First-principles data

Q: What does GGA-PBEsol give for FrI4Na3 (space group Cmmm, No. 65)?
A: The mean electronic relative permittivity is 3.372 and the long-wavelength refractive index (mean over directions) is 1.836.

Task: estimate the r²SCAN result for AcHgIO6 (space group P312, No. 149) (+1% isotropic strain within the (10-10) plane).
Answer: mean electronic relative permittivity 3.822 and long-wavelength refractive index (mean over directions) 1.955

Task: estimate the r²SCAN+D3(BJ)-ATM result for spinel cadmium indate (space group Fd-3m, No. 227) (+2% isotropic strain within the (110) plane).
Answer: mean electronic relative permittivity 4.458 and long-wavelength refractive index (mean over directions) 2.111

Task: estimate the r²SCAN+D3(BJ) result for BiS2SbTe (space group P2/m, No. 10) (remark: doubtful).
Answer: mean electronic relative permittivity 17.99 and long-wavelength refractive index (mean over directions) 4.242

Q: What does r²SCAN+D3(BJ) give for magnesium indium sulfide (MgIn2S4) (space group P-42m, No. 111)?
A: The mean electronic relative permittivity is 4.964, the long-wavelength refractive index (mean over directions) is 2.228 and the birefringence (extraordinary less ordinary index) is -0.074.

Q: What does GGA-PBEsol give for AsBiCaO6 (space group P312, No. 149)?
A: The mean electronic relative permittivity is 4.371, the long-wavelength refractive index (mean over directions) is 2.091 and the birefringence (extraordinary less ordinary index) is -0.360.

Task: estimate the GGA-PBEsol result for barium zincate (BaZnO2) (space group Cmcm, No. 63).
Answer: mean electronic relative permittivity 4.582 and long-wavelength refractive index (mean over directions) 2.141

Q: What does GGA-PBEsol give for AsBeNa (space group P-6m2, No. 187) (remark: doubtful)?
A: The mean electronic relative permittivity is 7.767, the lattice thermal conductivity along the c axis at 300 K is 2.507 W/(m K) and the long-wavelength refractive index (mean over directions) is 2.787.

Task: estimate the r²SCAN+D3(BJ)-ATM result for delafossite CuLaO2 (space group R-3m, No. 166).
Answer: mean electronic relative permittivity 4.571, long-wavelength refractive index (mean over directions) 2.138 and birefringence (extraordinary less ordinary index) -0.138

Task: estimate the r²SCAN+D3(BJ)-ATM result for Na6Po2Te (space group Immm, No. 71).
Answer: mean electronic relative permittivity 4.313 and long-wavelength refractive index (mean over directions) 2.077

Q: What does HLE16 give for Al2MgSe4 (space group I-42m, No. 121)?
A: The mean electronic relative permittivity is 4.339, the long-wavelength refractive index (mean over directions) is 2.083 and the birefringence (extraordinary less ordinary index) is -0.094.

Q: What does GGA-PBEsol give for ordered AgCl0.75Br0.25 (space group I-42m, No. 121) (remark: doubtful)?
A: The mean electronic relative permittivity is 4.417 and the long-wavelength refractive index (mean over directions) is 2.102.

Task: estimate the GGA-PBEsol result for Cd2HgMg2Te5 (space group Imm2, No. 44) (+1.6% biaxial strain in (100), no Poisson relaxation) (remark: doubtful).
Answer: mean electronic relative permittivity 8.216 and long-wavelength refractive index (mean over directions) 2.866

Q: What does r²SCAN give for As2SeTh2 (space group P-3m1, No. 164) (remark: doubtful)?
A: The mean electronic relative permittivity is 14.31 and the long-wavelength refractive index (mean over directions) is 3.783.

Task: estimate the GGA-PBEsol result for MgSe2 (space group Pnnm, No. 58) (using the MgTe2 cell parameters) (remark: doubtful).
Answer: mean electronic relative permittivity 7.522 and long-wavelength refractive index (mean over directions) 2.743

Q: What does GGA-PBEsol give for KLi2SbSe3S (space group Cm) (remark: doubtful)?
A: The mean electronic relative permittivity is 5.521 and the long-wavelength refractive index (mean over directions) is 2.350.

Q: What does r²SCAN give for CdMgZnTe3 (space group Cc)?
A: The mean electronic relative permittivity is 6.616 and the long-wavelength refractive index (mean over directions) is 2.572.

Task: estimate the GGA-PBEsol result for BaCaLaNbO6 (space group I-4, No. 82).
Answer: mean electronic relative permittivity 4.913, long-wavelength refractive index (mean over directions) 2.216 and birefringence (extraordinary less ordinary index) 0.032

Task: estimate the GGA-PBEsol result for BiSbSe6Y2 (space group Pm, No. 6) (remark: doubtful).
Answer: mean electronic relative permittivity 13.79 and long-wavelength refractive index (mean over directions) 3.713

When InBr (Cmcm) is measured, the electronic permittivity is 6.5.
Q: What does GGA-PBEsol give for InBr (space group Fm-3m) (remark: doubtful)?
A: The mean electronic relative permittivity is 7.325 and the long-wavelength refractive index (mean over directions) is 2.707.

Measurements on AlAs (F-43m) find an electronic permittivity of 8.16 (zincblende) and a refractive index of 2.97 (300 K).
Task: estimate the r²SCAN+D4 result for zinc blende aluminum arsenide.
Answer: mean electronic relative permittivity 8.173, long-wavelength refractive index (mean over directions) 2.859 and birefringence (extraordinary less ordinary index) 0.000

Q: What does GGA-PBEsol give for BrCsHRb (space group R3m, No. 160)?
A: The mean electronic relative permittivity is 2.830, the long-wavelength refractive index (mean over directions) is 1.682 and the birefringence (extraordinary less ordinary index) is 0.012.

Q: What does GGA-PBEsol give for Ag2AlCdGaS8Zn3 (space group P1, No. 1)?
A: The mean electronic relative permittivity is 6.371 and the long-wavelength refractive index (mean over directions) is 2.524.

Task: estimate the GGA-PBEsol result for C2LiS2 (space group C2/m, No. 12) (remark: doubtful).
Answer: mean electronic relative permittivity 5.891 and long-wavelength refractive index (mean over directions) 2.427

Q: What does GGA-PBEsol give for Ag2InAlS2Se2 (space group C2) (remark: doubtful)?
A: The mean electronic relative permittivity is 7.929 and the long-wavelength refractive index (mean over directions) is 2.816.

Q: What does r²SCAN give for CdMg2Se2Te2Zn (space group Pmm2, No. 25)?
A: The mean electronic relative permittivity is 5.757 and the long-wavelength refractive index (mean over directions) is 2.399.

Task: estimate the EV93 result for CdHgS4Zn2 (space group I-42m, No. 121).
Answer: mean electronic relative permittivity 5.927 and long-wavelength refractive index (mean over directions) 2.434

Experiment gives unstrained Ta2O5 (phase not stated) an electronic permittivity of 4.84 (from refractive index squared) and a refractive index of 2.27 (at 488 nm).
Q: What does GGA-PBEsol give for tantala (Ta2O5) (space group Cmmm, No. 65) (+0.8% isotropic strain within the (010) plane)?
A: The mean electronic relative permittivity is 5.472 and the long-wavelength refractive index (mean over directions) is 2.339.

Task: estimate the r²SCAN result for CdHgMg2Se4 (space group Pm, No. 6) (+0.5% isotropic strain within the (100) plane) (remark: doubtful).
Answer: mean electronic relative permittivity 5.588 and long-wavelength refractive index (mean over directions) 2.364

Task: estimate the GGA-PBEsol result for Ca2SSe2Sr (space group Immm, No. 71).
Answer: mean electronic relative permittivity 5.510 and long-wavelength refractive index (mean over directions) 2.347

Task: estimate the GGA-PBEsol result for Br2Cl2CsOTa (space group C2, No. 5).
Answer: mean electronic relative permittivity 3.920 and long-wavelength refractive index (mean over directions) 1.980

Task: estimate the r²SCAN result for I4InK3 (space group I4/mmm, No. 139) (+2% axial strain in the [100] direction).
Answer: mean electronic relative permittivity 3.517 and long-wavelength refractive index (mean over directions) 1.875